With r2SCAN, we obtain for In4P2NSb in Cm a heat of formation of -0.14 eV per atom.

With PBEsol, we obtain for rhombohedral PtCo₃SiS₂ in R3̄m, no. 166 (at 15 GPa) a magnetic moment of 0.24 μB/atom.

With MACE-MPA-0 (machine-learned potential), we obtain for rhombohedral Mo₃Zr₂N₅ in R3̄m, no. 166 a lowest Γ-point phonon frequency excluding acoustic modes (imaginary reported as negative) of 55.92 cm⁻¹.

With PBEsol, we obtain for NaBiSe2 in R-3m (on the lattice of AgBiSe2) a lowest Γ-point phonon frequency excluding acoustic modes (imaginary reported as negative) of 88.76 cm⁻¹.

Calculations on rhombohedral InGaNAs in R3m, no. 160 with PET-OMat-S (machine-learned potential) yield a heat of formation of 0.26 eV per atom.

With PBE, we obtain for In6P5As in C222 a first-shell In bond distance (max.) of 2.650 Å.

With r2SCAN, we obtain for thortveitite-type In2Ge2O7 in C2/m (remark: doubtful: it includes the strain energy of another functional's geometry) a heat of formation of -1.82 eV per atom.

With optB88-vdW, we obtain for trigonal VSnS₄ in P3̄m1, no. 164 (+1% uniaxial strain along [1-100], other dimensions held) a magnetic moment of 0.17 μB/atom.

With PBE, we obtain for hexagonal RuCuZn₄ in P6/mmm, no. 191 a computed band gap of 0.00 eV.

Calculations on trigonal Nb₂ZrC₃ in P3̄m1, no. 164 with PBE yield a computed band gap of 0.00 eV.

With PBEsol, we obtain for tetragonal Ba₂YCu₃O₈ in P4/mmm, no. 123 (+1.5% biaxial strain in the (100) plane, other dimensions held) a computed band gap of 0.00 eV.

With PBE+D3(BJ), we obtain for tetragonal BaSnO₂Te in P4/mmm, no. 123 a D(EF) of 0.335 states/eV per atom.

Calculations on 3C-SiC in F-43m (+1% biaxial strain in the (001) plane) with GFN1-xTB (tight binding) yield an energy difference ΔE with respect to the unstrained lattice of 2.432 meV/atom and an average of the two in-plane principal stresses (tension taken as positive) of 3.416 GPa.

With PBEsol, we obtain for monoclinic TiPtNi₂Si₄ in Pm, no. 6 (+1.6% biaxial strain in the (001) plane) a computed band gap of 0.00 eV.

With MACE-MPA-0+D3(BJ) (machine-learned potential), we obtain for trigonal HfZrS₂Se₂ in P3̄m1, no. 164 (+2% uniaxial strain along [1-100]) a lowest Γ-point phonon frequency excluding acoustic modes (imaginary reported as negative) of 21.98 cm⁻¹.

Calculations on an atomically thin sheet of tungsten telluride with PBEsol yield a computed band gap of 1.19 eV.